First-principles data

amorphous indium gallium oxide with an atomic In:Ga ratio of 1:2, Ga atom (bonded to 4 O at 1.82 to 1.88 Å), melt-quench model no. 7, without defects
functional: DFT-r2SCAN
remark: such values missed their lab check; a learned potential made the glass
⁷¹Ga QCC (C_Q): -19.5 MHz
EFG asymmetry parameter η: 0.53

the reaction Si2H6* → 2 SiH3* on Ni/Si-terminated NiSi(111) precovered with 1.9 acac per nm², 1.54 nm² cell, acac: acetylacetonate
functional: harmonic transition-state theory on rev-vdW-DF2
remark: this method missed its lab check on clean surfaces' barriers; the path may rise further; only an estimate, as no saddle converged
log10 of the forward rate coefficient in s⁻¹ at 200 °C: 6.2
log10 of the forward rate coefficient in s⁻¹ at 300 °C: 6.9
log10 of the forward rate coefficient in s⁻¹ at 400 °C: 7.4
log10 of the reverse rate coefficient in s⁻¹ per surface site at 300 °C, for unit coverages of the reacting species: -1.9
decadic logarithm of the reactive sticking coefficient at 300 °C in the absence of blocking by the layer: -4.6

galena (PbS) (Fm-3m), Si on Pb's site
functional: DFT-HSE06
shortest Si–S bond length, q = +2: 2.13 angstrom
Si off-site displacement, q = +2: 0.81 angstrom

cubic BAs (F-43m), As on B's site next to a vacancy of B, in its lowest form at each charge
functional: DD-r²SCAN
remark: the spin is unsure; not checked against measurements
ΔV_rel (q = +1, E_F = E_V): 14.5 Å^3
charge-state +1 relaxation volume, Fermi level pinned to the conduction band edge: 13.5 Å^3
minimum dE_f/dε over defect orientations for biaxial tensile strain in the (001) plane, q = +1, E_F at the VBM: -241 meV/%
biaxial strain coefficient of the defect formation energy ((001) plane, tensile positive), highest value over all orientations, charge state +1, Fermi energy at the valence-band edge: -124 meV/%
rate of change of the formation energy with uniaxial-stress tensile strain along [110], q = +1, Fermi energy at the valence band edge, lowest value over orientations: -130 meV/%
max. dE_f/dε over orientations (uniaxial stress ∥ [110], tensile ε > 0, q = +1, E_F = E_VBM): -58 meV/%

TiN(001)/m-HfO2(010)/TiN(001) stack, O atom (bonded to 3 Hf at 2.02 to 2.26 Å; 2.4 Å from the defect's centre; 4.5 Å into the monoclinic HfO2(010) from the electrode's outer plane) at an O vacancy (4.4 Å into the monoclinic HfO2(010) from the electrode's outer plane) in a stack
functional: LAK ΔSCF on r²SCAN geometries
remark: atoms' shifts narrowly missed their lab check; one small model of the interface; the stack has a lower, rebuilt form; the oxide's binding energies are probably too high
Fermi-level-referenced O 1s binding energy (calibrated with one measured line): 531.11 eV

Sr5Ti4O13 in the Ruddlesden-Popper structure with 1 substitutional Zr on the Ti sublattice per 2-formula-unit cell, C2, zero stress
functional: DD-PBE0 on r²SCAN+rVV10 geometries
remark: not checked against measurements
calculated energy band gap: 3.45 eV

zinc-blende SiGe (#216), S_Si defect, an ordered alloy, charge +1, spin 1/2, about Td symmetry, nucleus: Ge with 4 Si at 2.40 Å, 6.69 Å from the atom with the most spin, mean of 12 alike
functional: r²SCAN on HSE06 geometries
remark: the isotropic part lacks core polarization
a_iso(⁷³Ge): -2.95 MHz
anisotropic ⁷³Ge hyperfine coupling constant b (A∥ = a + 2b): -0.01 MHz

amorphous In-Ga-Zn oxide (In:Ga:Zn = 1:1:4), nearest metal to an H on metal at an O vacancy holding two H (charge 0)
functional: HSE06 on r²SCAN geometries
remark: such values missed their lab check; a learned potential made the glass; some sites include a lasting rearrangement of the glass
largest magnitude of the ⁷¹Ga quadrupole coupling constant C_Q over 4 sites where the metal is Ga: 19.7 MHz
1σ site-to-site scatter of the unsigned ⁷¹Ga quadrupole coupling C_Q (e²qQ/h) for 4 sites where the atom in question is Ga: 6.1 MHz